gas-phase dissociative ionization e⁻ + ZnCl2(NMe3) → ZnCl(NMe3)⁺ + Cl + 2 e⁻ / ωB97M-V//ωB97X-D3(BJ) (remark: not checked against measurements) / thermochemical threshold Eth(0 K) 10.44 eV
gas-phase dissociative ionization e⁻ + Zr(vinyl)Cl3 → Zr(vinyl)Cl2 + Cl⁺ + 2 e⁻ / r2SCAN-D4//ωB97X-D3(BJ) (remark: not checked against measurements) / thermochemical threshold Eth(0 K) 17.96 eV
gas-phase dissociative ionization e⁻ + Ru(cod)(CO)3 → Ru(cod)(CO)2 + CO⁺ + 2 e⁻, cod: 1,5-cyclooctadiene / B2GP-PLYP-D3(BJ)//ωB97X-D3(BJ) (remark: not checked against measurements) / thermochemical threshold Eth(0 K) 15.51 eV
appearance of Br⁺ from gaseous LaOBr under electron impact (co-products: LaO + 2 e⁻) / B2GP-PLYP-D3(BJ)//ωB97X-D3(BJ) (remark: not checked against measurements) / thermochemical threshold Eth(0 K) 16.04 eV
gas-phase dissociative electron attachment e⁻ + TiCp2Cl → TiCp2 + Cl⁻ / PBE0-D3(BJ)//ωB97X-D3(BJ) (remark: not checked against measurements) / thermochemical threshold Eth(0 K) 0.76 eV
gas-phase ion-pair formation e⁻ + Hacac → CH3CCHC(O)CH3⁺ + OH⁻ + e⁻, parent molecule: acetylacetone (enol) / PBE0-D3(BJ)//ωB97X-D3(BJ) (remark: not checked against measurements) / thermochemical threshold Eth(0 K) 11.03 eV
appearance of Cl⁺ from gaseous NbCl2 under electron impact (co-products: NbCl + 2 e⁻) / ωB97M-V//ωB97X-D3(BJ) (remark: not checked against measurements) / thermochemical threshold Eth(0 K) 17.99 eV
gas-phase dissociative ionization e⁻ + MoCl3(PMe3)2 → MoCl3(PMe3)⁺ + PMe3 + 2 e⁻ / PBE0-D3(BJ)//ωB97X-D3(BJ) (remark: not checked against measurements) / thermochemical threshold Eth(0 K) 8.09 eV
the gas-phase dissociative ionization e⁻ + SiF(OMe)3 → Si(OMe)3 + F⁺ + 2 e⁻ / B2GP-PLYP-D3(BJ)//ωB97X-D3(BJ) (remark: not checked against measurements) / thermochemical threshold Eth(0 K) 24.38 eV
gas-phase dissociative electron attachment e⁻ + Si(O)HMe → SiHMe + O⁻ / CCSD(T)//ωB97X-D3(BJ) (remark: not checked against measurements) / thermochemical threshold Eth(0 K) 5.04 eV
gas-phase dissociative ionization e⁻ + FeCpCl → FeCp + Cl⁺ + 2 e⁻ / r2SCAN-D4//ωB97X-D3(BJ) (remark: not checked against measurements; a ground state's spin is unsure) / thermochemical threshold Eth(0 K) 17.82 eV
the gas-phase dissociative ionization e⁻ + Te(NMe2) → Te + NMe2⁺ + 2 e⁻ / ωB97M-V//ωB97X-D3(BJ) (remark: not checked against measurements; a ground state's spin is unsure; the ion is taken intact, though it has a lower isomer) / thermochemical threshold Eth(0 K) 10.65 eV
gas-phase ion-pair formation e⁻ + c-C5HF7 → C5F7⁺ (SMILES FC1=[C]C(F)(F)C(F)(F)C1(F)F) (rearranged) + H⁻ + e⁻, parent molecule: 1,3,3,4,4,5,5-heptafluorocyclopentene / ωB97M-V//ωB97X-D3(BJ) (remark: not checked against measurements) / thermochemical threshold Eth(0 K) 12.25 eV
gas-phase dissociative ionization e⁻ + W(CO)4(NCMe) → W(CO)4⁺ + MeCN + 2 e⁻, NCMe: acetonitrile / PBE0-D3(BJ)//ωB97X-D3(BJ) (remark: not checked against measurements) / thermochemical threshold Eth(0 K) 9.88 eV
gas-phase dissociative electron attachment e⁻ + i-C3F7 → C3F6 + F⁻, parent molecule: heptafluoroisopropyl radical / PBE0-D3(BJ)//ωB97X-D3(BJ) (remark: not checked against measurements) / thermochemical threshold Eth(0 K) -0.34 eV
gas-phase dissociative electron attachment e⁻ + ZrF4(PMe3) → ZrF4⁻ + PMe3 / B2GP-PLYP-D3(BJ)//ωB97X-D3(BJ) (remark: not checked against measurements) / thermochemical threshold Eth(0 K) 0.41 eV